Calculated properties

gas-phase reaction Al(N(CH3)2)2(CH3O) → Al(N(CH3)2)(CH3O) + N(CH3)2 | a collision-limit estimate on ωB97M-V//PBE0-D3(BJ) with Lindemann falloff (remark: not checked against measurements) | log10 of an upper bound on the rate constant in s⁻¹ (300 °C, in 100 Pa of N2) -15.6
aqueous Si-Si bond oxidation reaction SiF3-SiH3 + H2O2 (cluster model of silicon), 3 extra explicit H2O, [etchant] = 1 M, multistep oxidation pathway | ωB97M-V/C-PCM//B3LYP-D4 (remark: this method missed its lab check) | Gibbs energy barrier at 25 °C (largest rise from the reactants or any minimum reached first) 73.1 kJ/mol | log10 of the Eyring rate per bond in s⁻¹ (25 °C, 1 mol/L of etchant) 0.0
wurtzite Al0.67Sc0.33N in which Hf replaces 4.17% of the cations and C replaces 4.17% of the anions, cell and ions relaxed to zero stress, single Al30Sc16Hf2C2N46 SQS cell | HSE06 hybrid DFT (remark: this method missed its lab check) | computed band gap (counting any defect levels) 3.38 eV
amorphous Al2O3 surface with an OH density of 7.2 nm⁻², MoCl5 adsorbed on a full inhibitor layer of butanoic acid (bound by nPrCOOH + OH* → C4H7O2* + H2O; 4.5 per nm²), less one molecule per cell,, 1.11 nm² supercell, gas pressure 10 Pa | transition-state theory on r2SCAN+rVV10 (remark: not checked against measurements; one patch of a glass that a learned potential made; the reference layer relaxed to a lower form; the slab has a lower form; with estimated vibrations) | log10 of the equilibrium fractional coverage by the intact molecule, ignoring reactions (400 °C) -2.2